Calculated properties

At the HSE level, CsLaS2 in R-3m shows a calculated band gap of 3.25 eV.

At the r²SCAN level, BaLi5 in P6/mmm shows a calculated band gap of 0.00 eV.